Calculated properties

## MgHfZn (space group P4/nmm), (100) surface, 4.8 Å film
DFT-PBEsol results
surface formation energy: 1.46 J/m2

## MnPdGa2 (space group P4/mmm), (110) surface, 7.9 Å film
DFT-HSE06 results
density of electronic states g(E) within roughly 0.2 eV on either side of the Fermi level: 0.341 states/eV per atom
spin polarization near the Fermi level: -6.05 %
largest single-site spin moment (m_max): 3.965 μ_B

## rubidium silver carbide RbAgC₂ (space group P4/mmm)
MACE-MPA-0 (machine-learned potential) results
bulk modulus: 34 GPa

## HfPtCuIn intermetallic (space group F4̄3m), (110) facet, 6.8 Å film
HSEsol+SOC results
remark: doubtful: it includes the strain energy of another functional's geometry
surface formation energy: 1.81 J/m2

## magnesium lead sulfide MgPb₄S₅ (space group C2/m), Sb substitutional on Pb (site 1 of 2), 1 in 12
DFT-r2SCAN results
substitution energy: 1.79 eV

## Ba4Bi2S (space group I4/mmm)
r²SCAN+SOC results
hole eff. mass (directional harmonic avg.): 0.217 m_e

## Bi₂O₂Te (space group I4/mmm), In substitutional on Bi, 1 in 10
r²SCAN+rVV10 results
remark: doubtful: it includes the strain energy of another functional's geometry
substitution energy: -0.27 eV

## scandium indium selenide ScInSe₂ (space group R3m), (112̄0) facet, 7.6 Å film
r²SCAN+SOC results
remark: doubtful: it includes the strain energy of another functional's geometry
surface formation energy: 0.47 J/m2

## SrMg₂In₉ intermetallic (space group P4/mmm), Au substitutional on Mg, 1 in 8
PET-OMat-S (machine-learned potential) results
substitution energy: 0.06 eV

## Ag8In3 (space group C2/m), (100) surface, 9.0 Å film
OFR2 results
remark: doubtful: it includes the strain energy of another functional's geometry
surface formation energy: 1.01 J/m2

## yttrium nickel silicide YNiSi (space group I4₁md), neutral Y monovacancy, 30-atom cell, from the pure elements
BEEF-vdW results
remark: doubtful: it includes the strain energy of another functional's geometry
formation energy E_f: 4.42 eV

## Al₄Zr₄TeSe₃ (space group I4mm)
DFT-r2SCAN results
density of electronic states g(E) within roughly 0.4 eV on either side of the Fermi level: 0.657 states/eV per atom
E_mix (ref. AlZrTe and AlZrSe, both P4/nmm): 12.38 meV/atom